DFT results

Formula & Symmetry & Functional & Result \\
\hline
Br$_{8}$InPuTl$_{2}$ & P2/m & r2SCAN+rVV10 & energy separation to the next valence band of the same spin 0.05 eV; separation of the valence-band edges of the two spin channels 0.79 eV \\
Ba$_{6}$O$_{5}$Se & C2/m & r2SCAN + spin-orbit coupling & spin splitting ΔE$_{VB}$ 0.00 meV; VB spin-splitting coefficient α 0.00 eV Å; spin splitting of the conduction band 0.00 meV; conduction-band spin-splitting coefficient α 0.00 eV Å \\
K2NaPuBr6 & P21/c & r2SCAN+U & average QTAIM atomic volume of K 22.9 Å^3; average QTAIM atomic volume of Na 9.8 Å^3; average QTAIM atomic volume of Pu 21.4 Å^3; average QTAIM atomic volume of Br 43.8 Å^3 \\
C$_{24}$H$_{14}$ & P2$_{1}$/c & r2SCAN+rVV10 shifted to the HSE06 gap & n(589 nm) at 25° from the a axis 0.62; refractive index at 26° from [001] at a wavelength of 589 nm 1.96; refractive index n along [010] at λ = 589 nm 2.06 \\
Ce$_{3}$LiNa$_{3}$S$_{8}$ & R-3m & r2SCAN meta-GGA & enthalpy of formation -1.77 eV atom⁻¹ \\
Mg$_{4}$O$_{5}$V & I4/m & r2SCAN+U & enthalpy of formation -2.85 eV atom⁻¹ \\
Fe$_{4}$MoSc & F-43m & r2SCAN meta-GGA & Fermi-level density of states 1.10 per eV per atom \\
indium orthotantalate & I4$_{1}$md & r2SCAN meta-GGA & Ta quadrupolar coupling constant C$_{Q}$ (absolute value) 1159 MHz; position of the highest-frequency peak in the tantalum NQR spectrum 226 MHz \\
FeIr5 & P2/m & r2SCAN meta-GGA & maximum integrated spin magnetization within an atomic sphere 3.24 μ_B \\
CeO$_{8}$Sc$_{2}$W & Cmmm & r2SCAN meta-GGA & enthalpy of formation -3.27 eV atom⁻¹ \\
CoFePt$_{2}$ & P4/mmm & r2SCAN meta-GGA & L* (CIELAB colour) 83; CIE 1976 a* coordinate -1; b* -2; C*$_{ab}$ 2 \\
Ca$_{4}$CuIn & C2/c & r2SCAN meta-GGA & theoretical band gap E$_{g}$ 0.00 eV \\